Calculated properties

Task: estimate the DFT (PBEsol) result for InP ([110] axis strained uniaxially by +1.6%).
Answer: lowest optical phonon at the zone centre (negative if imaginary) 292.2 cm⁻¹, mean lattice thermal conductivity at 300 K 63.56 W/(m K) and mean lattice thermal conductivity at 300 K with a single isotope of each element 64.18 W/(m K)
Experimentally, InP (F-43m) has a thermal conductivity of 0.68 W/(cm K), or 68 W/(m K) (300 K, n-type).

Q: What does DFT (r2SCAN) give for Ruddlesden-Popper Sr3Fe2O6 [I4/mmm] (remark: not the ground state)?
A: The lowest optical phonon at the zone centre (negative if imaginary) is 85.93 cm⁻¹.

Task: estimate the DFT (PBEsol) result for AgHg2AlS4 [I-42m].
Answer: lowest optical phonon at the zone centre (negative if imaginary) 28.24 cm⁻¹

Task: estimate the optB88-vdW result for TiAu4 [I4/m].
Answer: lowest optical phonon at the zone centre (negative if imaginary) 65.72 cm⁻¹

Task: estimate the DFT (PBEsol) result for CoPd3Ni4 [P4/mmm].
Answer: lowest optical phonon at the zone centre (negative if imaginary) 75.26 cm⁻¹

Q: What does HISS give for Sc2Se2Te [#71]?
A: The lowest optical phonon at the zone centre (negative if imaginary) is 48.91 cm⁻¹.

Q: What does SevenNet-0 (machine-learned potential) give for ordered AlSb0.2As0.8 [#71]?
A: The lowest optical phonon at the zone centre (negative if imaginary) is -33.63 cm⁻¹.

Task: estimate the DFT (PBEsol) result for NbN [#221] (lattice parameters set to NbO values).
Answer: lowest optical phonon at the zone centre (negative if imaginary) 173.2 cm⁻¹

Q: What does BEEF-vdW give for B5N2P2As [#119] (P = 5 GPa)?
A: The lowest optical phonon at the zone centre (negative if imaginary) is 168.0 cm⁻¹.

Task: estimate the DFT (r2SCAN) result for RbCdClBr2 [P21/m].
Answer: lowest optical phonon at the zone centre (negative if imaginary) 38.71 cm⁻¹, mean electronic relative permittivity 3.037 and long-wavelength refractive index (mean over directions) 1.743

Task: estimate the MACE-MPA-0 (machine-learned potential) result for NbIrZn [Cmcm].
Answer: lowest optical phonon at the zone centre (negative if imaginary) 64.90 cm⁻¹

Q: What does DFT (r2SCAN) give for TiOs2Sn [#225] (lattice parameters set to TiOs2Ge values)?
A: The lowest optical phonon at the zone centre (negative if imaginary) is 214.0 cm⁻¹.

Task: estimate the SevenNet-0 (machine-learned potential) result for Ta2Mo3 [#139].
Answer: lowest optical phonon at the zone centre (negative if imaginary) 76.47 cm⁻¹

Task: estimate the DFT (PBEsol) result for Sr2Au2MgO2Se2 [#139].
Answer: lowest optical phonon at the zone centre (negative if imaginary) -66.56 cm⁻¹

Task: estimate the hybrid DFT (HSE06) result for ordered ZnS0.8Te0.2 [#160].
Answer: lowest optical phonon at the zone centre (negative if imaginary) 38.38 cm⁻¹

Q: What does hybrid DFT (HSE06) give for Ca2PtGaO6 [R-3]?
A: The lowest optical phonon at the zone centre (negative if imaginary) is 61.27 cm⁻¹.

Q: What does PET-OMat-S+D3(BJ) (machine-learned potential) give for InAl6P7 [#160]?
A: The lowest optical phonon at the zone centre (negative if imaginary) is 42.24 cm⁻¹.

Q: What does DFT (PBEsol) give for SrPdO3 [#182]?
A: The lowest optical phonon at the zone centre (negative if imaginary) is 45.73 cm⁻¹, the mean electronic relative permittivity is 5.164 and the long-wavelength refractive index (mean over directions) is 2.272.

Q: What does DFT (r2SCAN) give for NaHClBr [#8] (+1.5% biaxial strain parallel to (100), zero out-of-plane strain)?
A: The lowest optical phonon at the zone centre (negative if imaginary) is 67.01 cm⁻¹, the mean electronic relative permittivity is 2.396 and the long-wavelength refractive index (mean over directions) is 1.548.

Task: estimate the WC result for A15 Mo3Al [#223].
Answer: lowest optical phonon at the zone centre (negative if imaginary) 165.7 cm⁻¹

Q: What does DFT (PBEsol) give for MgSe [#160]?
A: The lowest optical phonon at the zone centre (negative if imaginary) is 35.06 cm⁻¹, the mean electronic relative permittivity is 4.756, the long-wavelength refractive index (mean over directions) is 2.181 and the birefringence (extraordinary less ordinary index) is 0.024.
Experimentally, MgSe (rock salt, Fm-3m) has a refractive index of 2.44 (at 589 nm). Experimentally, MgSe (rock-salt, Fm-3m) has an electronic permittivity of 5.95.

Q: What does PET-OMat-S (machine-learned potential) give for MgTaCo2 [#123]?
A: The lowest optical phonon at the zone centre (negative if imaginary) is 145.0 cm⁻¹.

Task: estimate the PET-MAD-S 1.6 (machine-learned potential) result for TiRhCoZn [F-43m] (at 20 GPa).
Answer: lowest optical phonon at the zone centre (negative if imaginary) 260.3 cm⁻¹

Q: What does DFT (r2SCAN) give for ordered In0.5Ga0.5P [#65] (P = 6 GPa)?
A: The lowest optical phonon at the zone centre (negative if imaginary) is -31.54 cm⁻¹, the mean electronic relative permittivity is 8.664 and the long-wavelength refractive index (mean over directions) is 2.943.